Calculations on La₆RuIrAu₂ (space group No. 14) with r2SCAN yield an EFG tensor eigenvalue V_zz for Ru of 3.41 ×10²¹ V/m², an EFG asymmetry parameter η at the Ru site of 0.58, an abs(C_Q) for Ru of 37.9 MHz and a position of the highest-frequency peak in the ruthenium NQR spectrum of 10.8 MHz.

With r2SCAN, we obtain for ThAgSn (space group No. 194) an EFG tensor eigenvalue V_zz for Th of -11.3 ×10²¹ V/m², an EFG asymmetry parameter η at the Th site of 0.00, an abs(C_Q) for Th of 851 MHz, a position of the highest-frequency peak in the thorium NQR spectrum of 255 MHz, an EFG tensor eigenvalue V_zz for Ag of 7.48 ×10²¹ V/m² and an EFG asymmetry parameter η at the Ag site of 0.00.

Calculations on AgNiSnS₄ (space group No. 74) with r2SCAN yield an EFG tensor eigenvalue V_zz for Sn of -6.81 ×10²¹ V/m² and an EFG asymmetry parameter η at the Sn site of 0.16.

Calculations on Sc2FePd (space group P4/mmm) with r2SCAN yield an EFG tensor eigenvalue V_zz for Sc of 0.32 ×10²¹ V/m², an EFG asymmetry parameter η at the Sc site of 0.00, an abs(C_Q) for Sc of 1.71 MHz, a position of the highest-frequency peak in the scandium NQR spectrum of 0.366 MHz, an EFG tensor eigenvalue V_zz for Fe of 0.41 ×10²¹ V/m² and an EFG asymmetry parameter η at the Fe site of 0.00.

Calculations on Rb₂ZrTe₃O₁₂ (space group No. 166) with r2SCAN yield an EFG tensor eigenvalue V_zz for Rb of -0.62 ×10²¹ V/m², an EFG asymmetry parameter η at the Rb site of 0.00, an abs(C_Q) for Rb of 2.02 MHz, a position of the highest-frequency peak in the rubidium NQR spectrum of 1.01 MHz, an EFG tensor eigenvalue V_zz for Zr of -4.89 ×10²¹ V/m² and an EFG asymmetry parameter η at the Zr site of 0.00.

With r2SCAN, we obtain for MgFeGe4 (space group I4/mcm) an EFG tensor eigenvalue V_zz for Mg of -2.01 ×10²¹ V/m², an EFG asymmetry parameter η at the Mg site of 0.00, an abs(C_Q) for Mg of 9.67 MHz, a position of the highest-frequency peak in the magnesium NQR spectrum of 2.90 MHz, an EFG tensor eigenvalue V_zz for Fe of -0.88 ×10²¹ V/m² and an EFG asymmetry parameter η at the Fe site of 0.00.

Calculations on BaMgSb2 (space group P4/nmm) with r2SCAN+rVV10 yield an EFG tensor eigenvalue V_zz for Mg of 0.01 ×10²¹ V/m².

Calculations on Pt₁₂Zn₃Ge (space group No. 123) with r2SCAN yield an EFG tensor eigenvalue V_zz for Ge of 0.79 ×10²¹ V/m², an EFG asymmetry parameter η at the Ge site of 0.00, an abs(C_Q) for Ge of 3.73 MHz and a position of the highest-frequency peak in the germanium NQR spectrum of 0.622 MHz.

With r2SCAN, we obtain for Ca6Sn2NH (space group Fm-3m) an EFG tensor eigenvalue V_zz for Ca of -2.50 ×10²¹ V/m², an EFG asymmetry parameter η at the Ca site of 0.00, an abs(C_Q) for Ca of 2.47 MHz, a position of the highest-frequency peak in the calcium NQR spectrum of 0.528 MHz, an EFG tensor eigenvalue V_zz for Sn of 0.00 ×10²¹ V/m² and an EFG tensor eigenvalue V_zz for N of 0.00 ×10²¹ V/m².

With r2SCAN, we obtain for hexagonal delafossite CuScO₂ an EFG tensor eigenvalue V_zz for Cu of -8.52 ×10²¹ V/m², an EFG asymmetry parameter η at the Cu site of 0.00, an abs(C_Q) for Cu of 45.3 MHz, a position of the highest-frequency peak in the copper NQR spectrum of 22.6 MHz, an EFG tensor eigenvalue V_zz for Sc of 3.81 ×10²¹ V/m² and an EFG asymmetry parameter η at the Sc site of 0.00.

With r2SCAN, we obtain for Sc₂Hf₂C₃ (space group No. 12) an EFG tensor eigenvalue V_zz for Sc of -3.60 ×10²¹ V/m², an EFG asymmetry parameter η at the Sc site of 0.01, an abs(C_Q) for Sc of 19.2 MHz, a position of the highest-frequency peak in the scandium NQR spectrum of 4.11 MHz, an EFG tensor eigenvalue V_zz for Hf of 28.7 ×10²¹ V/m² and an EFG asymmetry parameter η at the Hf site of 0.06.

With r2SCAN, we obtain for Ag5Au2Sn (space group Pbam) an EFG tensor eigenvalue V_zz for Sn of -3.37 ×10²¹ V/m² and an EFG asymmetry parameter η at the Sn site of 0.51.

With r2SCAN+U, we obtain for BaCu₂V₂O₈ (space group No. 122) an EFG tensor eigenvalue V_zz for Cu of -17.2 ×10²¹ V/m², an EFG asymmetry parameter η at the Cu site of 0.13, an abs(C_Q) for Cu of 91.6 MHz and a position of the highest-frequency peak in the copper NQR spectrum of 45.9 MHz.

With r2SCAN, we obtain for Ti2IrPdCu2In2 (space group P-4m2) an EFG tensor eigenvalue V_zz for Ti of -1.90 ×10²¹ V/m², an EFG asymmetry parameter η at the Ti site of 0.85, an abs(C_Q) for Ti of 11.4 MHz, a position of the highest-frequency peak in the titanium NQR spectrum of 2.24 MHz, an EFG tensor eigenvalue V_zz for Pd of -0.32 ×10²¹ V/m² and an EFG asymmetry parameter η at the Pd site of 0.00.

Calculations on Dy(OH)₂Cl (space group No. 11) with r2SCAN+rVV10 yield an EFG tensor eigenvalue V_zz for Cl of -4.27 ×10²¹ V/m², an EFG asymmetry parameter η at the Cl site of 0.58, an abs(C_Q) for Cl of 8.44 MHz and a position of the highest-frequency peak in the chlorine NQR spectrum of 4.45 MHz.

With r2SCAN+rVV10, we obtain for SrCa₂ZnN (space group No. 123) an EFG tensor eigenvalue V_zz for N of -0.44 ×10²¹ V/m², an EFG asymmetry parameter η at the N site of 0.00, an abs(C_Q) for N of 0.219 MHz and a position of the highest-frequency peak in the nitrogen NQR spectrum of 0.164 MHz.

With r2SCAN, we obtain for YAl2Si2 (space group P-3m1) an EFG tensor eigenvalue V_zz for Y of -0.82 ×10²¹ V/m², an EFG asymmetry parameter η at the Y site of 0.00, an EFG tensor eigenvalue V_zz for Al of -0.21 ×10²¹ V/m², an EFG asymmetry parameter η at the Al site of 0.00, an abs(C_Q) for Al of 0.733 MHz and a position of the highest-frequency peak in the aluminum NQR spectrum of 0.220 MHz.

With r2SCAN+rVV10, we obtain for SrBi₂Cu₂O₄Se₂ (space group No. 139) an EFG tensor eigenvalue V_zz for Sr of -9.20 ×10²¹ V/m², an EFG asymmetry parameter η at the Sr site of 0.00, an abs(C_Q) for Sr of 67.8 MHz, a position of the highest-frequency peak in the strontium NQR spectrum of 11.3 MHz, an EFG tensor eigenvalue V_zz for Bi of -25.4 ×10²¹ V/m² and an EFG asymmetry parameter η at the Bi site of 0.00.

With r2SCAN+U, we obtain for Ca2LaCu2GaO7 (space group Ima2) an EFG tensor eigenvalue V_zz for Ca of 1.07 ×10²¹ V/m², an EFG asymmetry parameter η at the Ca site of 0.65, an abs(C_Q) for Ca of 1.05 MHz, a position of the highest-frequency peak in the calcium NQR spectrum of 0.216 MHz, an EFG tensor eigenvalue V_zz for La of -13.2 ×10²¹ V/m² and an EFG asymmetry parameter η at the La site of 0.16.

With r2SCAN+rVV10, we obtain for RbAgCu₂Br₄ (space group No. 23) an EFG tensor eigenvalue V_zz for Rb of 1.31 ×10²¹ V/m², an EFG asymmetry parameter η at the Rb site of 0.31, an abs(C_Q) for Rb of 4.24 MHz, a position of the highest-frequency peak in the rubidium NQR spectrum of 2.15 MHz, an EFG tensor eigenvalue V_zz for Ag of -2.45 ×10²¹ V/m² and an EFG asymmetry parameter η at the Ag site of 0.09.

Calculations on RbLaSiS4 (space group Pnma) with r2SCAN+rVV10 yield an EFG tensor eigenvalue V_zz for Rb of 3.08 ×10²¹ V/m², an EFG asymmetry parameter η at the Rb site of 0.45, an abs(C_Q) for Rb of 9.93 MHz, a position of the highest-frequency peak in the rubidium NQR spectrum of 5.13 MHz, an EFG tensor eigenvalue V_zz for La of 8.73 ×10²¹ V/m² and an EFG asymmetry parameter η at the La site of 0.97.

Calculations on La₂YGaO (space group No. 123) with r2SCAN yield an EFG tensor eigenvalue V_zz for La of -8.03 ×10²¹ V/m², an EFG asymmetry parameter η at the La site of 0.21, an abs(C_Q) for La of 40.0 MHz, a position of the highest-frequency peak in the lanthanum NQR spectrum of 8.53 MHz, an EFG tensor eigenvalue V_zz for Y of -11.1 ×10²¹ V/m² and an EFG asymmetry parameter η at the Y site of 0.00.

Calculations on BaTeSe3 (space group Pnma) with r2SCAN+rVV10 yield an EFG tensor eigenvalue V_zz for Ba of -2.82 ×10²¹ V/m², an EFG asymmetry parameter η at the Ba site of 0.09, an abs(C_Q) for Ba of 16.1 MHz, a position of the highest-frequency peak in the barium NQR spectrum of 8.06 MHz, an EFG tensor eigenvalue V_zz for Te of -27.8 ×10²¹ V/m² and an EFG asymmetry parameter η at the Te site of 0.03.

With r2SCAN, we obtain for La₂MnVS₆ (space group No. 14) an EFG tensor eigenvalue V_zz for La of 5.70 ×10²¹ V/m², an EFG asymmetry parameter η at the La site of 0.99, an abs(C_Q) for La of 28.4 MHz, a position of the highest-frequency peak in the lanthanum NQR spectrum of 5.44 MHz, an EFG tensor eigenvalue V_zz for Mn of -0.87 ×10²¹ V/m² and an EFG asymmetry parameter η at the Mn site of 0.76.